DFT results

## O12V5 in P1, #1, neutral O vacancy defect (Va(O)) (site 8 of 12), supercell size: 34 atoms
r²SCAN+rVV10 results
total magnetization of the cell: 4 Bohr magnetons
maximum spin magnetic moment on a single atom: 0.754 Bohr magnetons